Simulation summary

- bare Al(111), O atom (bonded to 3 Al of the surface) of reacted N2O (split into N2 (with no bond to the surface) and O (on Al)), coverage 0.91 per nm²: r2SCAN+rVV10 (remark: other products may be lower) O(adsorbate)-Al(surface) bond distance 1.84 angstrom, height along the surface normal, measured from the adsorbate-free slab's topmost heavy atom 0.8 angstrom